Calculations on the reaction TiCp2* → Ti(Cp)* + (Cp)* on Si/Ti-terminated C54-TiSi2(131) (axes a < b < c) with r²SCAN+rVV10//rev-vdW-DF2 (remark: the same calculation in rev-vdW-DF2 missed its lab check; an adsorbate's ring lies on the surface, and has nearly left its metal) yield an activation barrier from the adsorbed reactant of 0.84 eV.

Calculations on the surface reaction CH₂CC_ads → CHCC_ads + H_ads on CoSi₂(110), Co/Si termination with r²SCAN+rVV10//rev-vdW-DF2 (remark: the same calculation in rev-vdW-DF2 missed its lab check) yield an activation barrier from the adsorbed reactant of 0.66 eV.